DFT results

Crystal; Space group; System; Theory; Remark; Result; expt.
tetragonal CdZn2BeTe4; P-42m, no. 111; -; PET-OMat-S (machine-learned potential); -; formation energy -0.42 eV per atom; -
monoclinic CdPb3Se4; C2/m, no. 12; -; DD-RSH-CAM; -; theoretical smallest valence-to-conduction band gap at the same k-point 1.325 eV; -
Hg3SbAs2P3; Cm; -; r²SCAN+D3(BJ); -; K_0 26 GPa; -
hexagonal CuNi; P-6m2, no. 187; same cell size and shape as PdCu; AM05; -; magnetic moment 0.13 Bohr magnetons per atom; -
HfAu2; I4/mmm; -; OFR2; -; formation energy -0.61 eV per atom; -
monoclinic BiSn2Cd2As3; C2, no. 5; -; SOGGA; -; volume 29.7 Å³ per atom; -
rhombohedral NbZrC; R3m, no. 160; -; PET-OMAD-S (machine-learned potential); -; softest optical mode frequency at q = 0 (negative if unstable) 177.8 cm⁻¹; -
Rb2AuInBr4; P2/m; -; MACE-MPA-0 (machine-learned potential); -; K_0 8 GPa; -
orthorhombic MoWTaTi; Cmm2, no. 35; -; r²SCAN; -; "DOS near E_F (about ±0.2 eV) 1.078 states/eV per atom; ⟨v_F⟩ 3.786 10⁵ m/s; unscreened plasma energy averaged over polarisation directions 6.209 eV; bulk resistivity × MFP, directional mean 7.001 10⁻¹⁶ Ω m²"; -
orthorhombic ordered Ta0.5Nb0.5N; Pmm2, no. 25; -; LDA; -; DOS near E_F (about ±0.2 eV) 0.072 states/eV per atom; -
monoclinic In3Na2Br4Cl; C2/m, no. 12; -; PBEsol; -; "directionally averaged hole effective mass (harmonic mean) 0.838 mₑ; shear modulus (VRH average) 7.20 GPa; E_Hill 19.07 GPa; highest zone-center phonon frequency of the computed cell 159.5 cm⁻¹; mixing energy relative to Na2In3Br5 and Na2In3Cl5 in the C2/m structure 4.084 meV atom⁻¹; Poisson's ratio (Voigt–Reuss–Hill average) 0.324"; -
tetragonal GaAuMg2Se4; I-42m, no. 121; under an applied pressure of 8 GPa; MS1; -; theoretical smallest valence-to-conduction band gap at the same k-point 1.605 eV; -
trigonal ordered Hg0.125Zn0.875S0.75Te0.25; P3m1, no. 156; (0001)-plane biaxial strain: +1%; GW (G0W0 from r²SCAN); -; theoretical band gap 1.23 eV; -
6H-silicon carbide; P6_3mc, no. 186; (0001)-plane biaxial strain: +2.4%; HSE06; -; theoretical band gap 2.81 eV; unstrained SiC (6H, P63mc): band gap = 3.03 eV
monoclinic ordered AgBSe0.5Te1.5; C2, no. 5; (001)-plane biaxial strain: +3%; r²SCAN0; -; theoretical smallest valence-to-conduction band gap at the same k-point 2.612 eV; -
tetragonal Al3PtSr; I4mm, no. 107; -; r²SCAN; -; "ab-plane electron-phonon resistivity at 300 K 13.85 μΩ·cm; phonon-induced electrical resistivity in the c direction at 300 K 15.00 μΩ·cm; electron-phonon coupling strength λ 0.370; electron MFP at 300 K 9.960 nm"; -
tetragonal ordered Ca4Sn0.5Ge0.5P; I4/mmm, no. 139; under an applied pressure of 1 GPa; PBEsol; -; volume 28.2 Å³ per atom; -
tetragonal Cu2BaSi2N; I4/mmm, no. 139; -; r²SCAN; -; DOS near E_F (about ±0.2 eV) 0.294 states/eV per atom; -
LiTaSe2; P-6m2; -; HSE06; doubtful: it includes the strain energy of another functional's geometry; formation energy -1.08 eV per atom; -
cubic RhNbGe; F-43m, no. 216; -; HSE06; doubtful: it includes the strain energy of another functional's geometry; formation energy -0.79 eV per atom; -
rhombohedral Hf2AlNaO6; R3, no. 146; -; PBEsol; doubtful; directionally averaged hole effective mass (harmonic mean) 3.234 mₑ; -
tetragonal AlB2N3; I-4m2, no. 119; (001)-plane biaxial strain: -0.5%; r²SCAN; -; ε_⊥ (normal to the (001) plane) 0.274 %; -
PbSn2ZnSeS3; Cm; -; r²SCAN; -; CBM effective mass 0.30 mₑ; -
tetragonal ZnLuAsO; P4/nmm, no. 129; -; vdW-DF-C09; -; theoretical smallest valence-to-conduction band gap at the same k-point 1.127 eV; -